{"compound": "NbMoSi₂C₄", "space_group": "P3m1", "system": "P3m1 order with 40% unlike pairs", "method": "r2SCAN", "a-axis length [Å]": 3.161, "c-axis length [Å]": 11.08, "density [g/cm3]": 5.077, "nearest-neighbor distance averaged over all atoms [Å]": 1.946}
{"compound": "RbLiMgSe2", "space_group": "I-4m2", "method": "LDA", "calculated Eg (direct) [eV]": 2.483}
{"compound": "Sc₄WMn₅", "space_group": "P4/mmm", "method": "r2SCAN", "remark": "doubtful", "lowest zone-center optical phonon frequency (negative if imaginary) [cm⁻¹]": 55.41}
{"compound": "In6S2OSe6", "space_group": "Imm2", "method": "PBEsol", "calculated Eg (direct) [eV]": 0.881}
{"compound": "Mn₃Fe₂Pt", "space_group": "P3m1", "method": "MACE-MPA-0 (machine-learned potential)", "remark": "not the ground state", "cell volume per atom [A^3/atom]": 12.4}
{"compound": "Ca3HfTiO7", "space_group": "I4mm", "system": "at 12 GPa", "method": "LAK", "effective mass of electrons [m_0]": 0.70}
{"compound": "Nb₄Mo₃Ni₂", "space_group": "P3̄m1", "system": "-0.75% uniaxial strain along [1-100]", "method": "LDA", "density of electronic states g(E) within roughly 0.2 eV on either side of the Fermi level [states/eV per atom]": 1.111}
{"compound": "Hf₄Mo", "space_group": "R3̄m", "system": "on the lattice of Ta4Mo", "method": "LAK", "density of electronic states g(E) within roughly 0.2 eV on either side of the Fermi level [states/eV per atom]": 0.713}
{"compound": "BaTiH4", "space_group": "R-3m", "method": "PBEsol", "density of electronic states g(E) within roughly 0.2 eV on either side of the Fermi level [states/eV per atom]": 0.481, "GH [GPa]": 30.15, "E_Hill [GPa]": 77.73, "C11 [GPa]": 82.60, "C12 [GPa]": 32.90, "C13 [GPa]": 52.39}
{"compound": "Li2SiWO6", "space_group": "R-3", "system": "R-3 order with 0% unlike pairs", "method": "PBEsol", "ΔEf [eV per atom]": -2.20}
{"compound": "AsGaO₂S", "space_group": "P4mm", "method": "PBEsol", "remark": "without LO-TO splitting", "ω_max(Γ) [cm⁻¹]": 593}
{"compound": "NaBiAg₂Cl₆", "space_group": "R3", "system": "at 6 GPa", "method": "G0W0+BSE", "binding energy of the lowest zero-momentum exciton [eV]": 0.708, "energy of the first bright exciton [eV]": 4.446, "real part of the complex refractive index at 589 nm with excitonic effects": 2.042}
{"compound": "Cu₂Ga₂STe₃", "space_group": "Pc", "system": "P1 order with 42% unlike pairs", "method": "HSE06", "calculated energy gap [eV]": 1.03}
{"compound": "YTi₃N₄", "space_group": "P6₃/mmc", "method": "PBEsol+DMFT", "maximum dynamically screened moment of a d shell in the paramagnetic state [Bohr magnetons]": 0.099, "maximum equal-time d-shell moment [Bohr magnetons]": 1.416, "m*/m_band": 1.138}
{"compound": "C₂₈H₂₀N₂O₄", "space_group": "C2/c", "method": "r2SCAN+D3(BJ)", "calculated Eg (direct) [eV]": 1.371}
{"compound": "CaNiO", "space_group": "P4₂/mmc", "system": "on the lattice of CaNiN", "method": "LDA", "maximum atom-resolved spin moment [Bohr magnetons]": 0.000, "Voigt-Reuss-Hill Poisson ratio ν_VRH": 0.299, "longitudinal sound velocity vl (polycrystalline) [km/s]": 6.399, "shear sound speed (polycrystalline) [km/s]": 3.429, "Debye temperature from elastic wave velocities [K]": 473.8}